{"compound": "polar Pca2₁ phase of HfO2 with 6.25 cat.% Sc and compensating vacancies on 1.56% of O sites", "system": "epitaxially strained to the (001) plane of the polar phase at -1% biaxial strain, in its own lowest-energy orientation, single Hf30Sc2O63 SQS", "method": "HSE06 on r2SCAN+rVV10 geometries", "remark": "not checked against measurements", "shift of the highest occupied level from its position in the polar Pca2_1 film, using anion alignment [eV]": 0.00, "conduction band minimum relative to that of the polar Pca21 film (aligned at the anions) [eV]": 0.00}